Simulation summary

With MACE-MPA-0 (machine-learned potential), we obtain for Mg₆S₅Se (R3, rhombohedral) a bulk modulus of 52 GPa.

With LDA, we obtain for a Pd-for-Ir substitution (PdIr) in HfIrCu₄ (F-43m, cubic) (substituted fraction x = 1/4) a density of states within about 0.4 eV of the Fermi level of 0.540 states/eV per atom.

Calculations on a Te-for-Se substitution (TeSe) (site 4 of 4) in SnGe₃Se₈ (C2, monoclinic) (substituted fraction x = 1/24) with HSE06 yield a substitution energy of 0.44 eV.

Calculations on the (001) facet of Mo₃Ge₂Si₄ (I4/mmm, tetragonal) (11.9-Å-thick slab) with r2SCAN yield a work function of 4.62 eV.

Calculations on a neutral vacant O site (VO) (next to 4 Cd and 2 Zn) in Mg₂CdZnO₄ (P4/mmm, tetragonal) (32-atom host supercell) with PBE0 yield a theoretical widest gap near the Fermi level of 1.892 eV and a theoretical gap between filled and empty levels of 1.892 eV.

Calculations on a thin film exposing the (101) face of LaY₂Sc₂ (ca. 12 Å thick, in the ordered crystal's own setting, outermost Sc sites occupied by Hf) with r2SCAN yield a work function of 3.00 eV.

Calculations on Mg2Ag2BiSb (Imma) with MACE-MPA-0 (machine-learned potential) yield an elastic Debye temperature of 153.7 K.

Calculations on the (010) facet of YbH₂O₂Cl (P2₁/m, monoclinic) (7.0-Å-thick slab) with r2SCAN (remark: doubtful: the average over energy may be far from the value at the Fermi level itself, and can even change the other way) yield a density of states within about 0.2 eV of the Fermi level of 1.953 states/eV per atom.